Simulation summary

Calculations on gaseous SiF3(NHtBu) (name: (tert-butylamino)trifluorosilane) with G0W0@ωB97X-D3(BJ)//ωB97X-D3(BJ) (remark: not checked against measurements) yield an IE of occupied level 20, numbered from the top with degenerate levels merged of 22.9 eV, an IE of occupied level 21, numbered from the top with degenerate levels merged of 25.0 eV, an IE of occupied level 22, numbered from the top with degenerate levels merged of 28.4 eV, an IE of occupied level 23, numbered from the top with degenerate levels merged of 37.4 eV and an IE of occupied level 24, numbered from the top with degenerate levels merged of 38.2 eV.